First-principles data

Compound	Case	Method	Remark	C_Q (e²qQ/h) of ¹⁷O [MHz]
reduced-density amorphous InGaZnO4 (ρ = 5.53 g cm⁻³)	O atom (bonded to 2 In and 2 Ga; 2.83 Å from the defect) at an O vacancy holding two H (charge +2; as one H on metal and a hydroxyl; the missing O was bonded to 3 In and 1 Ga; nearest metals Ga at 1.9 Å, In at 2.3 Å, In at 2.4 Å, In at 2.6 Å and In at 3.5 Å)	LAK on r²SCAN geometries	such values missed their lab check; a learned potential made the glass; includes a lasting rearrangement of the glass	3.70